Computed values

r²SCAN+rVV10 gives cubic antiperovskite rubidium auride oxide a stiffness matrix element C11 of 46.1 GPa, a stiffness matrix element C12 of 7.2 GPa and a stiffness matrix element C44 of 7.4 GPa.

DFT (r2SCAN) predicts that AgAu₂Zn₅ (I4/mmm, #139) (remark: elastically unstable) has a stiffness matrix element C11 of 152 GPa, a stiffness matrix element C12 of 66.4 GPa, a stiffness matrix element C13 of 113 GPa, a stiffness matrix element C33 of 149 GPa, a stiffness matrix element C44 of 49.4 GPa and a stiffness matrix element C66 of -2.6 GPa.

DFT (r2SCAN) predicts that ordered Hf₀.₅Ti₀.₅O₂ (P1, #1) has a stiffness matrix element C44 of 60.4 GPa, a stiffness matrix element C55 of 110 GPa, a stiffness matrix element C66 of 76.7 GPa, a stiffness matrix element C14 of 0.9 GPa, a stiffness matrix element C15 of -7.7 GPa and a stiffness matrix element C16 of 3.4 GPa.

DFT (r2SCAN) gives Zr₂CoB₆ (Pbam, #55) a stiffness matrix element C44 of 178 GPa, a stiffness matrix element C55 of 180 GPa and a stiffness matrix element C66 of 241 GPa.

r²SCAN+U gives MgMnAu₂O₆ (C2/c, #15) a stiffness matrix element C44 of 53.0 GPa, a stiffness matrix element C55 of 113 GPa, a stiffness matrix element C66 of 47.6 GPa, a stiffness matrix element C15 of -17.9 GPa, a stiffness matrix element C25 of -25.4 GPa and a stiffness matrix element C35 of -0.6 GPa.

DFT (r2SCAN) gives YHfB₄ (P6/mmm, #191) a stiffness matrix element C11 of 503 GPa, a stiffness matrix element C12 of 46.0 GPa, a stiffness matrix element C13 of 89.4 GPa, a stiffness matrix element C33 of 411 GPa and a stiffness matrix element C44 of 212 GPa.

DFT (r2SCAN) gives ZnPtO3 (R-3) a stiffness matrix element C15 of -28.6 GPa.

r²SCAN+rVV10 gives Pb₂CdO₂Cl₂ (C2/m, #12) a stiffness matrix element C46 of -2.2 GPa.

r²SCAN+rVV10 predicts that NiCrSe₄ (C2/m, #12) has a stiffness matrix element C46 of -11.5 GPa.

DFT (r2SCAN) gives Ti3Co20B6 (Fm-3m) a stiffness matrix element C11 of 394 GPa, a stiffness matrix element C12 of 160 GPa and a stiffness matrix element C44 of 124 GPa.

r²SCAN+rVV10 predicts that La4BiTe7 (P-4m2) has a stiffness matrix element C11 of 96.1 GPa, a stiffness matrix element C12 of 56.0 GPa, a stiffness matrix element C13 of 30.4 GPa, a stiffness matrix element C33 of 102 GPa, a stiffness matrix element C44 of 27.7 GPa and a stiffness matrix element C66 of 40.1 GPa.

DFT (r2SCAN) gives CsTh₂(PO₄)₃ (C2/c, #15) a stiffness matrix element C46 of 4.3 GPa.

DFT (r2SCAN) predicts that Pt2AgIn2 (P4/mbm) has a stiffness matrix element C11 of 175 GPa, a stiffness matrix element C12 of 123 GPa, a stiffness matrix element C13 of 126 GPa, a stiffness matrix element C33 of 138 GPa, a stiffness matrix element C44 of 62.6 GPa and a stiffness matrix element C66 of 42.0 GPa.

DFT (r2SCAN) predicts that Hf₅NbC₅ (C2/m, #12) has a stiffness matrix element C46 of 4.3 GPa.

DFT (r2SCAN) predicts that Sc₂Pt₂Al₃Si (Cm, #8) has a stiffness matrix element C46 of 3.7 GPa.

DFT (r2SCAN) gives Ti₆In₂O (C2/m, #12) a stiffness matrix element C11 of 182 GPa, a stiffness matrix element C12 of 81.1 GPa, a stiffness matrix element C13 of 70.1 GPa, a stiffness matrix element C22 of 212 GPa, a stiffness matrix element C23 of 63.0 GPa and a stiffness matrix element C33 of 241 GPa.

DFT (r2SCAN) predicts that wolframite-type magnesium wolframate has a stiffness matrix element C46 of -25.0 GPa.

DFT (r2SCAN) gives CaMgZn₂O₄ (I-42m, #121) a stiffness matrix element C11 of 175 GPa, a stiffness matrix element C12 of 110 GPa, a stiffness matrix element C13 of 111 GPa, a stiffness matrix element C33 of 97.8 GPa, a stiffness matrix element C44 of 55.9 GPa and a stiffness matrix element C66 of 45.5 GPa.

r²SCAN+U predicts that Mg2FeSbO6 (P21/m) has a stiffness matrix element C44 of 80.8 GPa, a stiffness matrix element C55 of 80.5 GPa, a stiffness matrix element C66 of 85.8 GPa, a stiffness matrix element C15 of 5.0 GPa, a stiffness matrix element C25 of -2.1 GPa and a stiffness matrix element C35 of 2.7 GPa.

DFT (r2SCAN) predicts that ZrPd₂Zn₃ (P6/mmm, #191) has a stiffness matrix element C11 of 216 GPa, a stiffness matrix element C12 of 112 GPa, a stiffness matrix element C13 of 96.9 GPa, a stiffness matrix element C33 of 251 GPa and a stiffness matrix element C44 of 51.2 GPa.

DFT (r2SCAN) gives Li₄Ca₃Si₂N₆ (C2/m, #12) a stiffness matrix element C46 of 1.1 GPa.

DFT (r2SCAN) gives Sc₆GeAs₂S₃ (C2/m, #12) a stiffness matrix element C44 of 85.1 GPa, a stiffness matrix element C55 of 56.5 GPa, a stiffness matrix element C66 of 55.5 GPa, a stiffness matrix element C15 of 13.9 GPa, a stiffness matrix element C25 of -7.0 GPa and a stiffness matrix element C35 of -6.1 GPa.

r²SCAN+rVV10 gives CsBa₂Br₅ (P2₁/c, #14) a stiffness matrix element C46 of 0.3 GPa.

DFT (r2SCAN) gives Ba₇Rh₂Ag₂ (P-1, #2) a stiffness matrix element C11 of 32.2 GPa, a stiffness matrix element C12 of 13.2 GPa, a stiffness matrix element C13 of 11.4 GPa, a stiffness matrix element C22 of 30.5 GPa, a stiffness matrix element C23 of 12.9 GPa and a stiffness matrix element C33 of 36.4 GPa.

DFT (r2SCAN) gives CaTa2O6 (C2/m) a stiffness matrix element C46 of 12.9 GPa.

r²SCAN+rVV10 predicts that BaSc₂Bi₂S (P4/mmm, #123) has a stiffness matrix element C11 of 141 GPa, a stiffness matrix element C12 of 18.9 GPa, a stiffness matrix element C13 of 27.3 GPa, a stiffness matrix element C33 of 57.3 GPa, a stiffness matrix element C44 of 17.4 GPa and a stiffness matrix element C66 of 33.3 GPa.

r²SCAN+U predicts that LaY3Mo4O14 (P-1) has a stiffness matrix element C11 of 310 GPa, a stiffness matrix element C12 of 131 GPa, a stiffness matrix element C13 of 131 GPa, a stiffness matrix element C22 of 329 GPa, a stiffness matrix element C23 of 129 GPa and a stiffness matrix element C33 of 307 GPa.

DFT (r2SCAN) predicts that GeIrSe (P2₁, #4) has a stiffness matrix element C11 of 267 GPa, a stiffness matrix element C12 of 78.5 GPa, a stiffness matrix element C13 of 78.0 GPa, a stiffness matrix element C22 of 319 GPa, a stiffness matrix element C23 of 74.1 GPa and a stiffness matrix element C33 of 282 GPa.

DFT (r2SCAN) gives Ni₅Pd (Cmmm, #65) a stiffness matrix element C11 of 291 GPa, a stiffness matrix element C12 of 169 GPa, a stiffness matrix element C13 of 171 GPa, a stiffness matrix element C22 of 286 GPa, a stiffness matrix element C23 of 167 GPa and a stiffness matrix element C33 of 290 GPa.

r²SCAN+rVV10 gives C10H9Mo2N3O8 (P-1) a stiffness matrix element C11 of 81.5 GPa, a stiffness matrix element C12 of 11.3 GPa, a stiffness matrix element C13 of 15.8 GPa, a stiffness matrix element C22 of 21.3 GPa, a stiffness matrix element C23 of 18.6 GPa and a stiffness matrix element C33 of 47.4 GPa.

DFT (r2SCAN) predicts that Cu₃O₂(PO₄) (Cmc2₁, #36) has a stiffness matrix element C44 of 22.6 GPa, a stiffness matrix element C55 of 48.5 GPa and a stiffness matrix element C66 of 27.6 GPa.

r²SCAN+U predicts that Na₂CrH₂F₈ (C2/m, #12) has a stiffness matrix element C46 of -5.9 GPa.